Relaxed structures from a DFT study of the reaction C2H5* + H* → C2H6(g) (recombinative desorption) at the two atoms of one dimer (Ga-C2H5 and As-H) on otherwise clean GaAs(001)-c(4×4)α

They can include metastable forms and reference structures, such as a clean host or a free molecule. Learned potentials proposed many of the starting structures, and made any amorphous part.

A slab (As35C2Ga27H18), relaxed in r2SCAN+rVV10 with the first 28 atoms held:
82
Lattice="11.2954 0 0 0 11.2954 0 0 0 27.5" pbc="T T F"
H 0.589 0.589 6
H 6.237 0.589 6
H 2.235 2.235 6
H 7.882 2.235 6
H 5.058 5.058 6
H 10.706 5.058 6
H 0.589 6.237 6
H 6.237 6.237 6
H 2.235 7.882 6
H 7.882 7.882 6
H 5.058 10.706 6
H 10.706 10.706 6
As 1.412 1.412 6.994
As 7.06 1.412 6.994
As 4.236 4.236 6.994
As 9.883 4.236 6.994
As 1.412 7.06 6.994
As 7.06 7.06 6.994
As 4.236 9.883 6.994
As 9.883 9.883 6.994
Ga 2.824 0 8.406
Ga 8.472 0 8.406
Ga 0 2.824 8.406
Ga 5.648 2.824 8.406
Ga 2.824 5.648 8.406
Ga 8.472 5.648 8.406
Ga 0 8.472 8.406
Ga 5.648 8.472 8.406
As 9.875 1.437 9.814
As 4.232 1.46 9.822
As 1.46 4.232 9.822
As 7.094 4.206 9.813
As 4.206 7.094 9.813
As 9.889 7.103 9.82
As 1.437 9.875 9.814
As 7.103 9.889 9.82
Ga 0.03 0.03 11.219
Ga 5.694 0.051 11.211
Ga 5.61 5.609 11.176
Ga 0.051 5.694 11.21
Ga 8.597 8.597 11.247
Ga 2.905 2.905 11.279
Ga 8.554 2.885 11.256
Ga 2.885 8.554 11.256
As 7.088 7.088 12.432
As 1.461 1.461 12.599
As 10.011 4.241 12.639
As 4.24 10.011 12.639
As 7.12 1.469 12.656
As 1.469 7.121 12.656
As 4.269 4.269 12.773
As 9.968 9.968 12.758
Ga 8.44 5.657 13.816
Ga 5.657 8.44 13.816
Ga 2.842 0.154 14.124
Ga 8.687 0.289 14.137
Ga 0.154 2.843 14.124
Ga 0.289 8.688 14.137
Ga 5.661 2.749 14.159
Ga 2.749 5.662 14.158
As 9.923 7.051 15.214
As 7.051 9.924 15.214
As 7.113 4.365 15.43
As 4.365 7.113 15.43
As 10.178 1.397 15.711
As 4.23 1.462 15.68
As 1.462 4.229 15.679
As 1.396 10.178 15.711
Ga 9.271 3.555 16.125
Ga 3.556 9.271 16.124
As 8.032 8.031 16.467
As 10.863 5.372 16.795
Ga 6.191 6.191 16.783
As 5.373 10.863 16.795
H 8.655 8.656 17.698
H 5.093 3.824 18.363
H 3.84 5.054 18.352
C 5.846 5.847 18.689
C 4.779 4.762 18.828
H 6.785 5.548 19.162
H 5.528 6.783 19.155
H 4.561 4.55 19.879
